Calculated properties

| crystal | symmetry | case | functional | remark | result |
|---|---|---|---|---|---|
| Ga2AlBN4 | R3m | - | r2SCAN0+SOC | - | calculated VBM–CBM gap 5.2 eV |
| MgHgSe2 | I-42d | - | HSE | - | calculated VBM–CBM gap 1.6 eV |
| tetragonal MgNi2In | P4/mmm, tetragonal | - | HSE | - | mean atomic volume 14 Å^3/atom |
| trigonal Be3Hg2ZnTe6 | P3m1, trigonal | - | GGA-PBEsol | - | mean atomic volume 27 Å^3/atom |
| tetragonal LaAu2ZnSi | I-4m2, tetragonal | - | GGA-PBEsol | - | basal-plane resistivity scaling figure of merit (ρ0λ) 12.80 10⁻¹⁶ Ω m²; ρλ along the c-axis 23.61 10⁻¹⁶ Ω m²; ν (Hill average) 0.371; polycrystalline longitudinal sound velocity 3.848 km s⁻¹; speed of sound (shear waves, polycrystal) 1.744 km s⁻¹; elastic Debye temperature θD 216.3 K |
| tetragonal LaPtAsF | P4/nmm, tetragonal | - | r2SCAN+SOC | - | mean density of states in a window of roughly ±0.2 eV centred on EF 0.651 states/eV per atom |
| orthorhombic ordered In0.8Ga0.2Sb | Imm2, orthorhombic | (001) biaxial strain, ε = -1.2% | r²SCAN | without LO-TO splitting | highest-frequency Γ mode without LO–TO splitting 206 cm-1 |
| BaScTe2F | P4/mmm | - | PET-MAD-S 1.6 (machine-learned potential) | - | mean atomic volume 29 Å^3/atom |